LDA gives TlGaS2 (I222) (remark: doubtful: the cell and its end members may not have kept one structure) a TlS–GaS mixing energy (I4/mcm endmembers as reference) of 15.81 meV per atom.